DFT results

[r2SCAN] Cs2PaSe3 (space group Cmcm): volumetric mass density = 4.80 g/cm³, formation energy with respect to competing phases = 43 meV per atom, cohesive energy of the solid = 4.13 eV/atom
[r²SCAN+DMFT at 600 K, paramagnetic] GeV3O9 (space group P4/ncc), double counting: following, bands: r2scan, kelvin: 600: maximum single-axis long-lived local moment of the paramagnetic phase from DMFT = 0.98 μ_B, largest instantaneous local magnetic moment along one axis from DMFT = 1.63 μ_B
[r²SCAN+U] Na2Ti4O9 (space group C2/m): E_f = -3.04 eV/atom
[r2SCAN] Sc3Se2 (space group Pnma): volumetric mass density = 4.87 g/cm³, formation energy with respect to competing phases = 20 meV per atom, cohesive energy of the solid = 4.88 eV/atom, density of states at the Fermi level = 0.39 per eV per atom